Calculated properties

| Compound | Space group | Case | Method | Result |
|---|---|---|---|---|
| CoNiSi$_{4}$ | P4/mmm, No. 123 | ε$_{biax}$ = +1.5% in the (001) plane, all other strains zero | GFN1-xTB (tight binding) | energy difference ΔE with respect to the unstrained lattice 5.191 meV per atom; mean biaxial stress (tension positive) 3.708 GPa |
| TaTiSi$_{2}$ | Pmmm, No. 47 | in the unit cell of ZrTiSi$_{2}$ | PET-OMat-S (machine-learned potential) | min. optical phonon freq. at Γ (imag. as negative) -40.18 1/cm |